Computed values

[TPSS] LiScPdGe (space group F-43m), (110) surface, 8.8 Å film (remark: doubtful: it includes the strain energy of another functional's geometry): surface energy = 1.17 J/m²
[optB88-vdW] orthorhombic ZrHf2CN2 (space group Immm, orthorhombic), (100) facet, t_film = 9.7 Å (remark: doubtful: it includes the strain energy of another functional's geometry): surface energy = 3.36 J/m²